Within PBE0-D3(BJ)/SMD//B3LYP-D4, the aqueous cleavage of the Si-N bond of SiF3-NHSiH3 (a cluster model of silicon nitride) by water (helped by acetic acid) (3 further explicit waters, etchant at 1 mol/L, associative path) (remark: this method missed its lab check; ωB97M-V's Si-N barriers are far below those from measured etch rates) is found to have a ΔG‡(25 °C, largest rise from reactants or any earlier minimum) of 27.6 kJ/mol and a base-10 logarithm of the per-bond Eyring rate in s⁻¹ at 25 °C and an etchant concentration of 1 mol L⁻¹ of 8.0.
Within ωB97M-V/C-PCM//B3LYP-D4, the aqueous cleavage of the Sn-O bond of Sn(OH)3-OSn(OH)3 (a cluster model of SnO2) by NH2OH (by its O) (3 further explicit waters, etchant at 1 mol/L, an alternative to the lowest path found, a path on which the metal first binds the new group) (remark: this method missed its lab check; the metal has fewer neighbors than in many solids, so may react far more easily than its film; the metal may hold too few waters; ωB97M-V's barriers on metals are below measured ones; forms with a further bridge, which can be much lower, were left out) is found to have a ΔG‡(25 °C, largest rise from reactants or any earlier minimum) of 72.1 kJ/mol.
the aqueous oxidation of the Si-Si bond of SiH(SiH3)F-SiH3 (a cluster model of silicon) by H2O2 (3 further explicit waters, etchant at 1 mol/L, multistep oxidation) was studied in LC-ωPBE-D3(BJ)/SMD//B3LYP-D4 (remark: this method missed its lab check), where its ΔG‡(25 °C, largest rise from reactants or any earlier minimum) equals 88.3 kJ/mol and its base-10 logarithm of the per-bond Eyring rate in s⁻¹ at 25 °C and an etchant concentration of 1 mol L⁻¹ equals -2.7.
the wet chemical oxidation of the Ge-Si bond in SiGe (cluster model Ge(SiH$_{3}$)(OH)$_{2}$-SiH$_{3}$) by aqueous H$_{2}$SO$_{5}$ (stepwise oxidation mechanism, with 3 additional explicit waters, etchant as a preformed complex at 1 M) was studied in ωB97M-V/C-PCM//B3LYP-D4 (remark: this method missed its lab check; a lower path may exist; ωB97M-V's barriers for Ge and SiGe are far above those from measured etch rates), where its ΔG‡(25 °C, largest rise from reactants or any earlier minimum) equals 93.7 kJ/mol and its decadic logarithm of the Eyring–Polanyi rate per bond in s⁻¹ at 25 °C with the pre-formed etchant complex at 1 mol dm⁻³ equals -3.6.